Formula	Symmetry	Theory	Result
Sr₄Ag₃Sn	Pmm2	DFT-r2SCAN	modulus of rigidity 14.9 GPa; modulus of elasticity 38.4 GPa; Poisson ratio 0.29; mass per unit volume 5.05 g/cm³; modulus of hydrostatic compression 30.3 GPa; elastic anisotropy index Aᵁ 0.47
AlSBr	Pca21	r2SCAN+rVV10	3p orbital population per Al atom (occupied states) 1.6; 3p orbital population per S atom (occupied states) 4.7; normalized first moment of the occupied S 3p projected density of states about the VBM -2.67 eV; 4p orbital population per Br atom (occupied states) 5.4; normalized first moment of the occupied Br 4p projected density of states about the VBM -1.19 eV
K2LaBiO4	P2/m	r2SCAN + spin-orbit coupling	hole-band spin splitting 0.00 meV; valence-band linear Rashba/Dresselhaus spin-splitting coefficient 0.00 eV Å; energy separation of the spin-split conduction bands 0.00 meV; k-linear conduction-band spin-splitting coefficient 0.00 eV Å
C7H13N5	P-1	r2SCAN+rVV10	density of states effective mass for electrons 9.2 mₑ; electron effective density of states (Nc) at 300 K 7.1e+20 cm⁻³; energy distance from the lowest conduction band to the next 0.02 eV; effective mass (holes) 6.6 mₑ; hole DOS effective mass 7.2 mₑ; Nv at 300 K 4.9e+20 cm⁻³
CaPtInSn	Cmc2₁	DFT-r2SCAN	mean atomic volume 22.6 A^3/atom
C₈H₄F₃NO₃	Pnma	r2SCAN + spin-orbit coupling	hole-band spin splitting 0.00 meV; valence-band linear Rashba/Dresselhaus spin-splitting coefficient 0.00 eV Å; energy separation of the spin-split conduction bands 0.00 meV; k-linear conduction-band spin-splitting coefficient 0.00 eV Å
Y₃AuGe₃	C2/m	DFT-r2SCAN	elastic tensor component C11 171 GPa; elastic tensor component C12 60.7 GPa; elastic tensor component C13 39.1 GPa; elastic tensor component C22 168 GPa; elastic tensor component C23 64.3 GPa; elastic tensor component C33 158 GPa
Y4Pd15Sn	P4/mmm	DFT-r2SCAN	5p orbital population per Sn atom (occupied states) 2.3; band center ε_5p − EF of occupied Sn states -4.35 eV
CuNiPdSe₄	Imma	DFT-r2SCAN	Vzz at the Cu nucleus -0.51 ×10²¹ V/m²; asymmetry parameter η of the Cu EFG tensor 0.38; modulus of the copper nuclear quadrupole coupling e²Qq/h 2.73 MHz; highest nuclear quadrupole resonance frequency of copper 1.40 MHz; Vzz at the Ni nucleus -2.04 ×10²¹ V/m²; asymmetry parameter η of the Ni EFG tensor 0.25
KTl₂IrBr₈	P2/m	r2SCAN+rVV10	Drude plasma energy ħΩ_p 1.27 eV; rms Fermi velocity ⟨v_F²⟩^(1/2) 2.01 ×10⁵ m/s; interconnect figure of merit ρλ 65.2 ×10⁻¹⁶ Ω m²; minimum plasma frequency 1.13 eV; highest plasma frequency ωp in any direction 1.44 eV; figure of merit ρλ along the optimal transport axis 51.9 ×10⁻¹⁶ Ω m²
cementite (iron carbide)	Pnma	DFT-r2SCAN	unscreened free-carrier plasma energy ħω_p 3.45 eV; smallest principal Drude plasma energy ħω_p 3.40 eV; lowest-energy plasmon 22.03 eV; plasmonic quality factor −ε1/ε2 at 633 nm 0.13; solar absorptance αs (opaque) 39 %; luminous transmittance T_lum for a 10 nm thin film 20 %
CeAg₃Br₂Cl₆	C2/m	r2SCAN+rVV10	Drude plasma energy ħΩ_p 1.26 eV; rms Fermi velocity ⟨v_F²⟩^(1/2) 1.60 ×10⁵ m/s; interconnect figure of merit ρλ 53.5 ×10⁻¹⁶ Ω m²; minimum plasma frequency 1.04 eV; highest plasma frequency ωp in any direction 1.54 eV; figure of merit ρλ along the optimal transport axis 39.3 ×10⁻¹⁶ Ω m²
C₁₄H₂₆Cl₈Cu₂N₄O₂	P-1	DFT-HSE06	calculated smallest direct gap 3.31 eV
Mg₂GaAs	R-3m	DFT-r2SCAN	unscreened free-carrier plasma energy ħω_p 3.40 eV; smallest principal Drude plasma energy ħω_p 1.67 eV; lowest-energy plasmon 14.07 eV; onset of interband transitions 0.79 eV; solar absorptance αs (opaque) 60 %; luminous transmittance T_lum for a 10 nm thin film 42 %
YPdZnGe2	I-4m2	DFT-r2SCAN	Im ε_inter at ħω = 3 eV 14; Im ε_inter at ħω = 5 eV 9.6
BaMgAg₂Zn₂	P-3m1	DFT-r2SCAN	reflectivity at 450 nm 51 %; reflectivity at 550 nm 53 %; reflectivity at 633 nm 73 %; reflectivity at 650 nm 74 %